## LiSi3As3 (C2/m), element: Li
r2SCAN+rVV10, harmonic results
RMS displacement of Li along one axis at 298 K (r2SCAN): 0.183 Å